{"compound": "4H-SiC", "system": "niobium-on-silicon substitution, 4H structure, k site of the Si sublattice, defect charge +1, 1e20 defects per cm³, phonon-carrier scattering excluded, isotropic average", "method": "r2SCAN + T-matrix and Boltzmann transport", "remark": "this method missed its lab check on dopants that give free carriers; the defect's scattering is probably a little low", "phonon thermal conductivity degradation (T = 300 K) [%]": 60, "added lattice thermal resistivity Δ(1/κL) at 300 K [m K/kW]": 3.5}